- Cl<sub>2</sub>Cu (P4/mmm): PBEsol+D3(BJ) formation enthalpy -0.31 eV/atom; vs observed: Cl2Cu (C2/m): formation enthalpy = -220.1 kJ/mol, or -0.7604 eV/atom (298 K)
- Pb<sub>4</sub>Se<sub>7</sub>Sn<sub>3</sub> (R-3m), R-3m ordering, 29% unlike pairs: DFT (LDA) formation enthalpy -0.49 eV/atom
- CoMnNiPt (Pmmm): DFT-PBEsol formation enthalpy -0.11 eV/atom
- BaO<sub>8</sub>Sr<sub>2</sub>TiW (R3m): revPBE (remark: doubtful: it includes the strain energy of another functional's geometry) formation enthalpy -2.64 eV/atom
- chi-Co<sub>3</sub>W: PET-OMat-S (machine-learned potential) formation enthalpy -0.10 eV/atom
- Al<sub>6</sub>Nb<sub>4</sub>Si<sub>3</sub>Zn<sub>3</sub> (Pmm2): DFT (LDA) (remark: doubtful: it includes the strain energy of another functional's geometry) formation enthalpy -0.37 eV/atom
- BiGe<sub>2</sub>Sc<sub>3</sub>Te<sub>8</sub> (Pm): PET-OMAD-S (machine-learned potential) formation enthalpy -0.46 eV/atom
- K4ZnCSe (R3m): DFT-r2SCAN (remark: doubtful: it includes the strain energy of another functional's geometry) formation enthalpy -0.10 eV/atom
- LiInSi2O6 (Pmm2): MACE-MPA-0 (machine-learned potential) formation enthalpy -2.33 eV/atom
- KGdSn2O6 (P4/mmm): DFT-PBEsol formation enthalpy -2.16 eV/atom
- Pb<sub>3</sub>S<sub>2</sub>SnTe<sub>2</sub> (P4/mmm): DFT-PBEsol formation enthalpy -0.35 eV/atom
- Al2Ga2SbAs3 (Pm): vdW-DF-cx (remark: doubtful: it includes the strain energy of another functional's geometry) formation enthalpy -0.33 eV/atom
- C<sub>2</sub>HfTaV (R3m): DFT-PBEsol formation enthalpy -0.62 eV/atom
- Li<sub>2</sub>MgNi (P-43m): DFT-PBE formation enthalpy -0.03 eV/atom
- CuZnAlBi2 (Pmmm): PBE+D3(BJ) formation enthalpy 0.33 eV/atom
- ordered Mg<sub>0.5</sub>Hg<sub>0.5</sub>S (P4/mmm): DFT-PBE (remark: doubtful: it includes the strain energy of another functional's geometry) formation enthalpy -0.67 eV/atom